## monoclinic HfO₂ (P21/c), polar-phase (101) in-plane lattice, ε∥ = +2%, this phase in its lowest-energy epitaxial orientation
DFT-LDA results
remark: not checked against measurements
relative energy with respect to the ferroelectric Pca2_1 film: 18.9 meV per formula unit

## polar orthorhombic (Pca21) HfO2 with Ba on 3.12% of the cation sites and compensating vacancies on 1.56% of the O sites, clamped to the polar phase's (111) plane at +3% biaxial strain, in its own lowest orientation, one quasi-random Hf31BaO63 cell
HSE06 on r2SCAN+rVV10 geometries results
remark: not checked against measurements
relative energy with respect to the ferroelectric Pca2_1 film: 0.0 meV per formula unit

## Mg:HfO₂ in the antipolar Pbca phase, 3.12 cation% Mg, with compensating V_O on 1.56% of O sites, polar-phase (111) in-plane lattice, ε∥ = -1%, this phase in its lowest-energy epitaxial orientation, single quasirandom Hf₃₁MgO₆₃ supercell
r2SCAN+rVV10 results
remark: not checked against measurements
relative energy with respect to the ferroelectric Pca2_1 film: -19.5 meV per formula unit

## polar orthorhombic (Pca21) HfO₂ with Sr on 3.12% of the cation sites and compensating vacancies on 1.56% of the O sites, polar-phase (001) in-plane lattice, ε∥ = -2%, this phase in its lowest-energy epitaxial orientation, single quasirandom Hf₃₁SrO₆₃ supercell
DFT-LDA results
remark: not checked against measurements
relative energy with respect to the ferroelectric Pca2_1 film: -24.5 meV per formula unit

## t-Hf₀.₅Zr₀.₅O₂:Y (P42/nmc) with 6.25% Y on the cation sublattice and 1.56% charge-compensating V_O on the O sublattice, polar-phase (001) in-plane lattice, ε∥ = -2%, this phase in its lowest-energy epitaxial orientation, single quasirandom Hf₁₅Zr₁₅Y₂O₆₃ supercell
GGA-PBEsol results
remark: the same calculation in r2SCAN+rVV10 missed its lab check
relative energy with respect to the ferroelectric Pca2_1 film: 7.7 meV per formula unit

## Pca2₁ ZrO₂ with 6.25% Ti on the cation sites, polar-phase (001) in-plane lattice, ε∥ = +1%, this phase in its lowest-energy epitaxial orientation, single quasirandom Zr₃₀Ti₂O₆₄ supercell
HSE06 on r2SCAN+rVV10 geometries results
remark: not checked against measurements
relative energy with respect to the ferroelectric Pca2_1 film: -4.4 meV per formula unit

## polar Pca2₁ orthorhombic Hf₀.₅Zr₀.₅O₂, polar-phase (001) in-plane lattice, ε∥ = -3%, this phase in its lowest-energy epitaxial orientation, single quasirandom Hf₁₆Zr₁₆O₆₄ supercell
r²SCAN results
remark: not checked against measurements
relative energy with respect to the ferroelectric Pca2_1 film: -63.6 meV per formula unit

## Y-doped m-ZrO₂ (P21/c), 6.25 cat% Y, with 1.56% compensating O vacancies, polar-phase (001) in-plane lattice, ε∥ = +1%, this phase in its lowest-energy epitaxial orientation, single quasirandom Zr₃₀Y₂O₆₃ supercell
HSE06 on r2SCAN+rVV10 geometries results
remark: not checked against measurements
relative energy with respect to the ferroelectric Pca2_1 film: -49.2 meV per formula unit